With r2SCAN+rVV10, we obtain for the removal of one surface atom as H2O(g) on hydroxylated MgO(111), with 13.1 bridging OH per nm², after adsorbing 4.4 HF per nm² (0.92 nm² cell) (remark: not checked against measurements; a rebuilt layer, which a real surface needn't reach; an upper bound) a ΔE_rem (minimum over sites found, any ligands supplied by the surface) of 0.87 eV. With RPBE//r2SCAN+rVV10, we obtain for the removal of one surface atom as CuF(g) on F-covered Cu(110) at a coverage of 8.4 F atoms/nm², starting from the clean surface (0.72 nm² cell) (remark: not checked against measurements; an upper bound) a ΔE_rem (minimum over sites found, any ligands supplied by the surface) of 2.41 eV. With rev-vdW-DF2//r2SCAN+rVV10, we obtain for the removal of one surface atom as Ru(g) on initially bare RuAl(110), after adsorbing 8.0 H per nm² (1.00 nm² cell) (remark: not checked against measurements; an upper bound; r2SCAN+rVV10's magnetism here may be an artefact) a ΔE_rem (minimum over sites found, any ligands supplied by the surface) of 7.80 eV. Calculations on the removal of one surface atom as RuF4(g) on Ru(0001) slab with a (2×2) O_hcp adlayer at ¼ ML and 15.9 added F adatoms per nm² (1.01 nm² cell) with rev-vdW-DF2//r2SCAN+rVV10 (remark: not checked against measurements; a rebuilt layer, which a real surface needn't reach; an upper bound) yield a ΔE_rem (minimum over sites found, any ligands supplied by the surface) of 1.65 eV. With r2SCAN+rVV10, we obtain for the removal of one surface atom as ZnCl2(g) on initially bare amorphous InGaZnO4 slab with 0.9 O/nm² removed and 2 Cl added in place of each (1.16 nm² cell) (remark: not checked against measurements; an upper bound; one patch of a glass that a learned potential made) a ΔE_rem (minimum over sites found, any ligands supplied by the surface) of 4.43 eV. With rev-vdW-DF2//r2SCAN+rVV10, we obtain for the removal of one surface atom as AlF3(g) on initially bare Al(111), after adsorbing 10.9 F per nm² (0.83 nm² cell) (remark: not checked against measurements; a rebuilt layer, which a real surface needn't reach; an upper bound) a ΔE_rem (minimum over sites found, any ligands supplied by the surface) of 1.77 eV. With HSE06//r2SCAN+rVV10, we obtain for the removal of one surface atom as SiBr(g) on Si(100)-(2×1):H (one H on each dimer atom) with 5.1 H per nm² replaced by Br (1.18 nm² cell) (remark: not checked against measurements; an upper bound) a ΔE_rem (minimum over sites found, any ligands supplied by the surface) of 5.96 eV. With r2SCAN+rVV10, we obtain for the removal of one surface atom as GaF3(g) on GaN (10-10) surface, bare before adsorption, with 18.3 × 10¹⁴ F atoms/cm² adsorbed (0.99 nm² cell) (remark: not checked against measurements; a rebuilt layer, which a real surface needn't reach; an upper bound) a ΔE_rem (minimum over sites found, any ligands supplied by the surface) of 3.12 eV. Calculations on the removal of one surface atom as H2O(g) on hydroxylated rutile SnO2(110), with 4.7 terminal OH and 4.7 bridging OH per nm², after adsorbing 3.1 HCl per nm² (1.29 nm² cell) with rev-vdW-DF2//r2SCAN+rVV10 (remark: not checked against measurements; an upper bound; sensitive to the slab's thickness) yield a ΔE_rem (minimum over sites found, any ligands supplied by the surface) of 0.77 eV. Calculations on the removal of one surface atom as SiO(g) on dimerized Si0.5Ge0.5(100) (2×1) with one H at each end of every dimer, after O adsorption at an areal density of 19.6 atoms per nm² (1.23 nm² cell) with HSE06//r2SCAN+rVV10 (remark: not checked against measurements; a rebuilt layer, which a real surface needn't reach; an upper bound; one random arrangement of the alloy) yield a ΔE_rem (minimum over sites found, any ligands supplied by the surface) of 4.42 eV. With rev-vdW-DF2//r2SCAN+rVV10, we obtain for the removal of one surface atom as H2O(g) on HF/hydroxylated In2O3(111) (bixbyite, 1.1 HF per nm² adsorbed on a surface with 3.4 bridging OH per nm²) (1.78 nm² cell) (remark: not checked against measurements; a rebuilt layer, which a real surface needn't reach; an upper bound) a ΔE_rem (minimum over sites found, any ligands supplied by the surface) of 1.24 eV. Calculations on the removal of one surface atom as InCl3(g) on InP (110) surface, bare before adsorption, with 16.3 × 10¹⁴ Cl atoms/cm² adsorbed (1.47 nm² cell) with RPBE//r2SCAN+rVV10 (remark: not checked against measurements; a rebuilt layer, which a real surface needn't reach; an upper bound) yield a ΔE_rem (minimum over sites found, any ligands supplied by the surface) of -0.42 eV. With rev-vdW-DF2//r2SCAN+rVV10, we obtain for the removal of one surface atom as HfF4(g) on (-111) surface of monoclinic HfO2, bare at first, then loaded with 10.7 HF per nm² (1.31 nm² cell) (remark: not checked against measurements; a rebuilt layer, which a real surface needn't reach; an upper bound) a ΔE_rem (minimum over sites found, any ligands supplied by the surface) of 2.45 eV. With RPBE//r2SCAN+rVV10, we obtain for the removal of one surface atom as Ni(g) on NiAl (110) surface, bare before adsorption, with 1.1 × 10¹⁴ N atoms/cm² adsorbed (0.92 nm² cell) (remark: not checked against measurements; an upper bound) a ΔE_rem (minimum over sites found, any ligands supplied by the surface) of 4.80 eV. Calculations on the removal of one surface atom as H2O(g) on initially bare wurtzite ZnO(10-10), after adsorbing 8.9 HCl per nm² (1.34 nm² cell) with rev-vdW-DF2//r2SCAN+rVV10 (remark: not checked against measurements; a rebuilt layer, which a real surface needn't reach; an upper bound) yield a ΔE_rem (minimum over sites found, any ligands supplied by the surface) of 1.45 eV. With RPBE//r2SCAN+rVV10, we obtain for the removal of one surface atom as GeF(g) on initially clean Ge(100)-p(2×2) with buckled dimers after adsorption of 4.7 F atoms per nm² (1.28 nm² cell) (remark: not checked against measurements; an upper bound) a ΔE_rem (minimum over sites found, any ligands supplied by the surface) of 3.21 eV.